[r²SCAN+rVV10] glassy Hf0.74Ta0.18Ge0.08O2.09 (remark: a learned potential made the glass): harmonic heat capacity (500 K) = 0.335 J/(g K), harmonic heat capacity (600 K) = 0.346 J/(g K)
[r²SCAN+rVV10] amorphous Al70Zr24Si6 oxynitride with 50% N (remark: a learned potential made the glass): harmonic heat capacity (500 K) = 0.781 J/(g K), harmonic heat capacity (600 K) = 0.821 J/(g K)
[r²SCAN+rVV10] glassy Hf0.56Ti0.44O2 (remark: a learned potential made the glass): harmonic heat capacity (100 K) = 0.143 J/(g K), harmonic heat capacity (150 K) = 0.220 J/(g K), harmonic heat capacity (200 K) = 0.282 J/(g K), harmonic heat capacity (250 K) = 0.328 J/(g K), harmonic heat capacity (300 K) = 0.363 J/(g K), harmonic heat capacity (400 K) = 0.407 J/(g K)
[DFT-r2SCAN] melt-quenched amorphous Fe0.74W0.11B0.15 (remark: a learned potential made the glass): harmonic heat capacity (500 K) = 0.372 J/(g K), harmonic heat capacity (600 K) = 0.377 J/(g K)